{"formula": "La2NiO4 (lanthanum nickel oxide)", "sg": "I4/mmm, No. 139", "case": "+5.4% shear strain between [100] and [001]", "xc": "BEEF-vdW", "remark": "not the ground state", "net moment [μB/atom]": 0.18}
{"formula": "Cs2NaVClF5", "sg": "I4mm, No. 107", "case": "spins alternating (101) planes", "xc": "HSE", "net moment [μB/atom]": 0.00}